DFT results

Crystal & Symmetry & Functional & Result \\
\hline
CuGePTe & R3m & PET-OMAD-S (machine-learned potential) & C$_{44}$ 24.58 GPa; Poisson's ratio (Voigt–Reuss–Hill average) 0.397 \\
Al3PAs2 & I-4m2 & PET-OMat-S+D3(BJ) (machine-learned potential) & C$_{44}$ 54.61 GPa; Poisson's ratio (Voigt–Reuss–Hill average) 0.273; empirical-model Hv 6.274 GPa; longitudinal wave velocity of the polycrystalline aggregate 6.343 km/s; transverse sound velocity v$_{t}$ of the polycrystalline aggregate 3.543 km/s; θ$_{D}$^el 419.8 K \\
MgGa$_{2}$Te$_{4}$ & I$\bar{4}$, #82 & PET-OMat-S (machine-learned potential) & C$_{44}$ 22.49 GPa; Poisson's ratio (Voigt–Reuss–Hill average) 0.249; longitudinal wave velocity of the polycrystalline aggregate 3.098 km/s; transverse sound velocity v$_{t}$ of the polycrystalline aggregate 1.792 km/s; θ$_{D}$^el 183.7 K \\
AuIrSe2 & R-3m & PET-OMat-S (machine-learned potential) & C$_{44}$ 14.41 GPa; Poisson's ratio (Voigt–Reuss–Hill average) 0.360; longitudinal wave velocity of the polycrystalline aggregate 3.629 km/s; transverse sound velocity v$_{t}$ of the polycrystalline aggregate 1.695 km/s; θ$_{D}$^el 199.8 K \\
NiAgAl$_{2}$ & R3m, #160 & EAM (force field) & C$_{44}$ 32.55 GPa; Poisson's ratio (Voigt–Reuss–Hill average) 0.348; longitudinal wave velocity of the polycrystalline aggregate 5.127 km/s; transverse sound velocity v$_{t}$ of the polycrystalline aggregate 2.475 km/s; θ$_{D}$^el 332.2 K \\
CaZnIn & I4/mmm, #139 & PET-OMat-S (machine-learned potential) & C$_{44}$ 16.69 GPa; Poisson's ratio (Voigt–Reuss–Hill average) 0.297; longitudinal wave velocity of the polycrystalline aggregate 3.475 km/s; transverse sound velocity v$_{t}$ of the polycrystalline aggregate 1.869 km/s; θ$_{D}$^el 210.1 K \\
ScAl$_{2}$N$_{3}$ & I$\bar{4}$m2, #119 & PET-OMAD-S (machine-learned potential) & C$_{44}$ 78.98 GPa; Poisson's ratio (Voigt–Reuss–Hill average) 0.321; longitudinal wave velocity of the polycrystalline aggregate 8.976 km/s; transverse sound velocity v$_{t}$ of the polycrystalline aggregate 4.606 km/s; θ$_{D}$^el 677.6 K \\
PtNiAl2 & Fm-3m & GAM & C$_{44}$ 119.1 GPa; Poisson's ratio (Voigt–Reuss–Hill average) 0.331 \\